| Formula | Symmetry | Case | Method | Remark | Result |
|---|---|---|---|---|---|
| tetradymite-type Bi<sub>2</sub>Te<sub>2</sub>Se | R-3m, rhombohedral | [11-20]–[1-100] shear strain: +1.8% | GFN1-xTB (tight binding) | - | lowest zone-center optical phonon frequency (negative if imaginary) 40.92 cm-1 |
| Mn2FeGe | F-43m | - | DFT-PBEsol | doubtful | bulk modulus K 225 GPa |